Simulation summary

compound, space group, case, method, remark, result
TaSi2 (tantalum disilicide), "P6222, no. 180", Be incorporated on the Si sublattice, r²SCAN, not checked against measurements, dissolution energy of Be with elemental bulk Be and Si as reference states 0.43 eV
CH3N adsorbed on Sc/Si-terminated ScSi(010) (axes c < a < b), -, -, rev-vdW-DF2, this method missed its lab check, "formation energy (gas-phase references: CH4, NH3, H2) 0.49 eV"
Al adatom on Zr(0001), -, -, GGA-PBEsol, -, "closest Zr separation at the energetically most favourable adsorption site 2.77 Å; Δz from the clean surface's topmost atom, at the most stable binding site 2.07 Å; absolute Hirshfeld spin moment of the adatom at its most stable site 0.00 μ_B"
clean Ni(111), -, "ordered monolayer of the carboxylic acid C12H24O3 (R-COOH → RCOO* + ½ H2, R = 11-hydroxyundecyl), 3.85 molecules per nm², 1 per cell", rev-vdW-DF2, this kind of calculation missed its lab check; such changes were mostly too negative, coating-induced work function change -0.82 eV
"SiH3N(CH3)2/NiSi(111) adsorption system (Ni/Si-terminated, 2.6 PF3/nm² preadsorbed)", -, 1.16 nm² cell, rev-vdW-DF2, "this method missed its lab check on clean surfaces; the layer rearranges into a higher form than its reference, and a lower one may exist; an adsorbed state may be short-lived", adsorption energy (negative values indicate binding) -1.19 eV
gaseous SnMe3(NHtBu), -, name: (tert-butylamido)trimethyltin, G0W0@ωB97X-D3(BJ)//ωB97X-D3(BJ), not checked against measurements, "ionization energy of occupied level 2, counted from the highest, degenerate levels grouped 10.2 eV; ionization energy of occupied level 3, counted from the highest, degenerate levels grouped 10.8 eV; ionization energy of occupied level 4, counted from the highest, degenerate levels grouped 11.9 eV; ionization energy of occupied level 5, counted from the highest, degenerate levels grouped 12.9 eV; ionization energy of occupied level 6, counted from the highest, degenerate levels grouped 13.0 eV; ionization energy of occupied level 7, counted from the highest, degenerate levels grouped 13.7 eV"
a-GaZnO (Ga:Zn = 2:1), -, "O atom (neighbours Ga at 1.81 Å (which has 4 O), Ga at 1.83 Å (4 O), Zn at 2.05 Å (5 O)), defect-free, quenched sample 2, 1 eV broadening, energy scale calibrated to ZnO's measured peak", r2SCAN with a full core hole, such values missed their lab check; a learned potential made the glass, O K-edge onset energy (σ = 0.25 Mb) 532.54 eV; O K-edge XAS centroid (528–548 eV) 538.73 eV; O K-edge XAS peak position (1st of 3 peaks) 534.7 eV; O K-edge XAS peak position (peak 2 of 3) 536.3 eV; oxygen K-edge NEXAFS peak position (3rd peak out of 3) 540.4 eV
"SiO2 (amorphous, surface OH: 4.1 nm⁻²)", -, "band of the bend of OH bonded to Si (mixed with the motion of the slab's own bonds; the 3rd highest in wavenumber of 3 such; one mode per cell) at the reacting site before the step O-H* + Hf(NEtMe)4 → O-Hf(NEtMe)3* + HNEtMe, 1.5 nm² cell", GGA-PBEsol, "such values missed their lab check in r2SCAN+rVV10; one small patch, and a learned potential made the glass; less sure, as it couples to atoms that were held", ν̃_harm 814 1/cm